Calculated properties

formula	symmetry	method	ΔH_mix relative to ZrSnSSe3 (Cm) and ZrTiSSe3 (Cm) [meV per atom]
Zr2TiSnS2Se6	P1	HSE06+D3(BJ)	12.04